DFT results

AlH(CH3)2Cl* + CoCl* -> Al(CH3)2Cl* + CoHCl* on Al/Co-terminated CoAl (110) / r2SCAN+rVV10//rev-vdW-DF2 (remark: this method puts whole depositions too far uphill; the energy of spin polarization is rev-vdW-DF2's; the program warned about an electronic state; the slab's lower magnetic state isn't used) / reaction energy (each species adsorbed separately) 0.08 eV
gas-phase reaction CH3NCH2 → CH2N + CH3 / a collision-limit estimate on ωB97M(2)//PBE0-D3(BJ) with Lindemann falloff (remark: not checked against measurements) / log10 of an upper bound on the rate constant in s⁻¹ (300 °C, in 100 Pa of N2) -11.6
the reaction Ir(CH2CHCH2)(CO)3* + O* → Ir(CH2CCH2)(CO)3* + OH* on Ir(111) / harmonic transition-state theory on rev-vdW-DF2 (remark: this method missed its lab check on barriers; the barrier may be far too high, as the path may not begin at the reactant's lowest pose) / log10 of the backward rate constant in s⁻¹ (300 °C, per site at unit coverages) -0.2
amorphous indium-zinc oxide (1:2 In:Zn), O atom (bonded to 3 In and 1 Zn; 2.71 Å from the defect) at an O vacancy (charge 0; the missing O was bonded to 4 In; nearest metals In at 1.7 Å, In at 1.8 Å, In at 2.5 Å, Zn at 2.9 Å and In at 2.9 Å) / r2SCAN (remark: such values missed their lab check; a learned potential made the glass; includes a lasting rearrangement of the glass) / quadrupole coupling C_Q of ¹⁷O 2.74 MHz / field-gradient asymmetry η 0.51
loss of one N(CH3)2 ligand from Al(N(CH3)2)2F* to form Al(N(CH3)2)F* and N(CH3)2* on aluminum-terminated Al3Ta(110) / r2SCAN+rVV10//rev-vdW-DF2 (remark: this method puts whole depositions too far uphill) / reaction energy (each species adsorbed separately) 0.58 eV
beta-silicon nitride (P63/m, no. 176), complex formed by a phosphorus-on-silicon substitution and a phosphorus-on-silicon substitution, q = 0, point group Cs / HSE06 at r2SCAN's lattice / bond length P-N (the shortest at the defect) 1.540 Å
silicon (100)-(2×1) with a single hydrogen on each dimer atom, etch step (*Ge)2(*SiH)SiF + HF(g) → (*Ge)(*SiH)SiF2 + *GeH (HF breaking the Si-Ge back bond; Ge in place of two of the site's Si neighbours), surface unit cell of 1.18 nm² / HSE06-D3(BJ)//r2SCAN+rVV10 (remark: r2SCAN+rVV10 missed its lab check on barriers) / activation barrier (from the adsorbed state) 1.62 eV / transition-state energy (relative to the separated reactants) 1.31 eV / reverse barrier 1.84 eV
dried amorphous SiO2, with strained, exposed Si and 1.4 free OH per nm², O atom (bonded to C, and to Si of the surface) of intact adsorbed HCOOH, coverage 0.69 per nm² / PBEsol ΔSCF on r2SCAN+rVV10 geometries (remark: its lab check passed, but had no case like this; one small patch, and a learned potential made the glass; the surface is metastable, as it has a lower form; at best metastable, as a reacted form is lower; less sure, as electrons probably drifted into a level that the hole pulls down) / core-level O 1s binding energy (from the vacuum level of the adsorbate-free surface, calibrated to one measured line) 540.91 eV / core-level O 1s binding-energy shift (relative to the substrate's own line) 2.74 eV
gas-phase dissociative electron attachment e⁻ + Si(NHtBu) → Si⁻ + NHtBu / PBE0-D3(BJ)//ωB97X-D3(BJ) (remark: not checked against measurements) / thermochemical threshold energy at 0 K 2.69 eV
clean Cu(111) surface, reaction [C4H9N]H* + RuO4 → [C4H9N]ORuO2(OH)* at a full inhibitor layer of butylamine (bound by BuNH2 → C4H10N* + ½ H2; 6.1 per nm²), 1.48 nm² surface unit cell / rev-vdW-DF2//r2SCAN+rVV10 (remark: not checked against measurements; an unconfirmed saddle; the adsorbed precursor is ionized, so this holds only at about one per cell) / activation barrier (from the adsorbed state) 1.27 eV
gallium nitride (GaN), gallium antisite on the nitrogen site, charge +1, spin 3/2, about C3v symmetry, nucleus: Ga with 4 N at 1.92 to 1.95 Å, 4.99 Å from the atom with the most spin, mean of 6 alike / r2SCAN on HSE06 geometries (remark: the isotropic part lacks core polarization; in a test radical the isotropic part was over 25% off the all-electron value) / isotropic ⁶⁹Ga hyperfine coupling a 11.7 MHz / axial ⁶⁹Ga hyperfine coupling b (A∥ = a + 2b) 1.34 MHz
monoclinic P21/c ZrO2 with 6.25% cation-site Ga doping and 1.56% of O sites vacant for charge compensation, εxx = εyy = +2% referred to the polar phase's (111) plane, this phase's own lowest-energy orientation, one SQS realization, Zr30Ga2O63 / r2SCAN+rVV10 / mean Bader charge of Ga 1.99 e / mean Bader charge of Zr 2.68 e / mean Bader charge of O -1.34 e
HCHO* dissociation to HCO* + H* on the (110) face of the γ phase of TiAl, Al-terminated / rev-vdW-DF2 (remark: not checked against measurements) / reaction energy (each species adsorbed separately) -0.01 eV
sinoite (disilicon dinitride oxide), complex formed by a boron-on-silicon substitution and a nitrogen vacancy, charge state 0 / r2SCAN (remark: such values missed their lab check) / initial-state N 1s binding-energy shift from the perfect crystal (mean over 2 atoms 2.8 Å from the defect's centre) 0.15 eV / initial-state Si 2p binding-energy shift from the perfect crystal (one atom 2.9 Å from the defect's centre) 0.11 eV / initial-state Si 2p binding-energy shift from the perfect crystal (one atom 3.3 Å from the defect's centre) 0.03 eV / initial-state O 1s binding-energy shift from the perfect crystal (one atom 3.4 Å from the defect's centre) 0.03 eV / initial-state Si 2p binding-energy shift from the perfect crystal (one atom 3.4 Å from the defect's centre) 0.21 eV / initial-state Si 2p binding-energy shift from the perfect crystal (one atom 3.5 Å from the defect's centre) -0.09 eV
clean C54 TiSi2(001) surface, surface Ti atom (bonded to 8 Si, and to N of the adsorbate; 0.1 Å above the adsorbate-free surface's top heavy atom; one of 2 alike) beside reacted SiH2(NHtBu)2 (split into C8H21N2Si (on Si and Ti) and H (on Si)), adsorbate coverage of 0.64 per nm² / RPBE ΔSCF on r2SCAN+rVV10 geometries (remark: its lab check passed, but had no case like this; the thin slab distorts; the surface is metastable, as it has a lower form; other products may be lower) / core-level Ti 2p3/2 binding-energy shift (relative to the substrate's own line) 0.67 eV
hydrogen-passivated germanium (001) surface with 2×1 periodicity, reaction BCl3(g) + H* → BCl2* + HCl(g) (exchange with a surface group; the two bonds swap partners) at a surface Ge atom, surface cell area 2.56 nm² / transition-state theory on r2SCAN+rVV10 (remark: not checked against measurements) / log10 of the rate of crossing the barrier in s⁻¹ (from the gas at 1 Torr, per free site, 300 °C) -7.3 / log10 of the rate of crossing the barrier in s⁻¹ (from the gas at 1 Torr, per free site, 400 °C) -5.8 / log10 of the rate of crossing the barrier in s⁻¹ (from the gas at 1 Torr, per free site, 500 °C) -4.7 / log10 of the rate constant of crossing the barrier in s⁻¹ (from the adsorbed state, 300 °C) 1.7 / log10 of the rate constant of crossing the barrier in s⁻¹ (from the adsorbed state, 400 °C) 3.5 / log10 of the rate constant of crossing the barrier in s⁻¹ (from the adsorbed state, 500 °C) 4.7
clean Co(0001) surface, reaction Ru(EtCp)2 → C14H17Ru* + H* (by C-H scission; Ru(EtCp)2 = bis(ethylcyclopentadienyl)ruthenium), A = 0.84 nm², P = 10 Pa / transition-state theory on r2SCAN+rVV10 (remark: this method missed its lab check on sticking probabilities; a lower, reacted state exists; assumes that the H is carried off; crowded by its periodic images; the saddle may be that of another motion; with estimated vibrations) / log10 of the net rate per site in s⁻¹, ignoring competing reactions (150 °C) 4.1 / log10 of the net rate per site in s⁻¹, ignoring competing reactions (250 °C) 4.1 / log10 of the net rate per site in s⁻¹, ignoring competing reactions (350 °C) 3.8 / log10 of the net rate per site in s⁻¹, ignoring competing reactions (450 °C) 3.4
aqueous Si(OSiH3)2F-OSiH3 + H2PO4⁻ reaction (Si–O cleavage, SiO2 cluster model), plus 3 explicit H2O, etchant conc. 1 M, proceeding associatively / PBE0-D3(BJ)/SMD//B3LYP-D4 (remark: this method missed its lab check) / Gibbs energy barrier at 25 °C (largest rise from the reactants or any minimum reached first) 40.9 kJ/mol / log10 of the Eyring rate per bond in s⁻¹ (25 °C, 1 mol/L of etchant) 5.6
nonpolar o-phase (Pbcn) ZrO2 (001) film with 4 layers of metal ions and vacuum on both sides, bare slab, Miller indices for a 5.0 × 5.6 × 5.2 Å cell / PBEsol on r2SCAN+rVV10 geometries (remark: not checked against measurements; the Pbcn crystal isn't quite a minimum; the film left that phase as it relaxed, and what it became depends on the search) / excess energy per surface area (mean of both faces, relative to the crystal) 1.320 J/m² / energy relative to the bulk monoclinic (P21/c) phase 740.9 meV per cation / magnitude of the difference between its faces' vacuum levels 0.00 eV
intermediate 1 in the scission of the Si-O bond of SiO2 (cluster model SiF3-OSi(OH)3) by HF in an aqueous medium, 3 further explicit waters, etchant at 1 mol/L, associative path; at this point: adduct / B3LYP-D4/C-PCM / Si-O distance (bond to the leaving group) 1.649 Å
O vacancy in the vicinity of the a-InGa3Zn2O8/a-HfO2 interface, 5.5 Å into the amorphous HfO2 from interface 2, total charge 0, reaction: the O vacancy + H2 → 2 H on its cations / RPBE (remark: one path at one site in one model; the start was held apart, and is no minimum; the H2 is bound to the site; may include a change elsewhere in the stack; more than one step, with one saddle converged; a lower spin state wasn't relaxed; not checked against measurements) / forward barrier 0.18 eV
amorphous indium-gallium oxide (1:2 In:Ga), In atom (bonded to 6 O; 3.71 Å from the defect) at interstitial H (charge -1; as a hydroxyl; nearest metals Ga at 2.4 Å, In at 2.5 Å, In at 2.8 Å, Ga at 2.9 Å and Ga at 3.0 Å) / r2SCAN (remark: not checked against measurements; a learned potential made the glass; it may ionize in a larger cell; metals trap two of the electrons, and in HSE06 such forms are almost never as stable as charge +1; without the cell's charged background, about 0.2 eV higher per unit of positive charge; with the core hole its sign may differ) / initial-state In 1s binding-energy shift (relative to its element's mean in the defect-free film) -0.90 eV / initial-state In 1s binding-energy shift (relative to the same atom without the defect) -0.16 eV
amorphous 1:1:2 indium-gallium-zinc oxide, Zn atom (bonded to 5 O; 2.57 Å from the defect) at interstitial H (charge +1; as a hydroxyl; nearest metals Zn at 2.3 Å, Zn at 2.6 Å, Zn at 2.6 Å, In at 2.7 Å and In at 2.8 Å) / r2SCAN (remark: not checked against measurements; a learned potential made the glass; without the cell's charged background, about 0.2 eV higher per unit of positive charge; with the core hole its sign may differ) / initial-state Zn 1s binding-energy shift (relative to its element's mean in the defect-free film) -0.55 eV / initial-state Zn 1s binding-energy shift (relative to the same atom without the defect) -0.22 eV
gas-phase dissociation GeMe2F2 → GeMeF2 + CH3 / CCSD(T)//ωB97X-D3(BJ) (remark: not checked against measurements) / bond dissociation energy at 0 K 3.58 eV